Relaxed structures from a DFT study of the aqueous cleavage of the Si-F bond of Si(OH)3-F by water; 2 further explicit waters

They can include metastable forms and fragments. Learned potentials proposed many of the starting structures.

The reactants' complex (1 F, 9 H, 6 O and 1 Si atoms, singlet), relaxed in B3LYP-D4 in a continuum of water:
17
pbc="F F F"
O 2.067 -0.85 0.808
Si 1.798 -0.399 -0.728
O 0.756 -1.367 -1.516
O 1.427 1.18 -0.869
F 3.201 -0.602 -1.483
O -0.993 1.449 0.358
O -1.871 -0.713 -1.118
O 0.264 0.212 2.497
H -2.396 -1.379 -0.644
H -0.213 -1.194 -1.408
H 0.567 1.459 -0.466
H -1.556 2.238 0.385
H -0.309 0.692 1.855
H -1.492 0.766 -0.148
H -2.366 -0.537 -1.935
H -0.315 -0.445 2.914
H 1.431 -0.51 1.498

The products' complex (1 F, 9 H, 6 O and 1 Si atoms, singlet), relaxed in B3LYP-D4 in a continuum of water:
17
pbc="F F F"
O 0.526 1.789 1.214
Si 0.434 1.506 -0.391
O 0.797 2.957 -1.044
O -1.026 1.029 -0.919
F 0.448 -0.576 2.631
O 0.553 -1.933 0.642
O 1.486 0.307 -0.831
O -1.894 -1.543 -0.515
H 0.496 1.016 1.817
H 0.703 3.075 -2.001
H -1.346 0.104 -0.78
H -0.36 -1.945 0.259
H 0.487 -1.199 1.809
H 2.427 0.43 -0.629
H 1.052 -1.353 0.027
H -2.096 -2.039 -1.326
H -2.686 -1.625 0.039

An intermediate (1 F, 9 H, 6 O and 1 Si atoms, singlet), relaxed in B3LYP-D4 in a continuum of water:
17
pbc="F F F"
O -1.784 0.552 -2.075
Si -1.3 0.088 -0.555
O -0.36 -1.292 -0.412
O -1.417 1.102 0.755
F -2.749 -0.733 -0.21
O 0.286 1.053 -0.94
O 1.781 -1.444 1.335
O 2.093 1.199 0.88
H -2.647 0.201 -2.338
H -0.878 -2.096 -0.253
H -2.176 0.918 1.327
H 0.997 1.145 -0.207
H 0.742 0.81 -1.762
H 1.04 -1.468 0.684
H 2.479 -1.995 0.948
H 1.804 1.711 1.651
H 2.09 0.249 1.171

An intermediate (1 F, 9 H, 6 O and 1 Si atoms, singlet), relaxed in B3LYP-D4 in a continuum of water:
17
pbc="F F F"
O -1.725 0.347 -2.154
Si -1.241 0.167 -0.556
O -0.374 -1.257 -0.149
O -1.599 1.264 0.659
F -2.719 -0.709 -0.207
O 0.237 1.04 -0.858
O 1.836 -1.296 1.033
O 2.132 1.164 0.94
H -2.567 -0.089 -2.351
H -0.943 -2.001 0.104
H -2.417 1.051 1.13
H 1.382 1.249 0.269
H 0.679 0.791 -1.682
H 0.919 -1.337 0.516
H 2.512 -1.737 0.487
H 1.826 1.607 1.748
H 2.063 -0.253 1.07
